Computed values

DFT-HSE06 gives tetragonal PbCu16Be7Ge7SiSe32 (space group P-42m) a computed bandgap of 1.0 eV.
r²SCAN+rVV10 predicts that orthorhombic KPb5ScO12 (space group Pnma) has a mass density of 7.63 g/cm³, an E_hull (compound itself excluded from the hull) of 66 meV atom⁻¹ and a cohesive energy Ec of 4.31 eV atom⁻¹.
DFT-r2SCAN predicts that cubic AgReO3 (space group Pn-3) (remark: the magnetic order is undecided) has a largest local moment of 0.13 μ_B, a magnetization of 0.06 T, an abs(P(EF)) of 18 % and a min(E_non-FM) − EFM of 2 meV per magnetic atom.
the study of doping limits (r²SCAN+rVV10, against HSE06's band edges) gives tetragonal SiS2 (space group I-42d) a p-type Fermi level limit above Ev of -0.25 eV.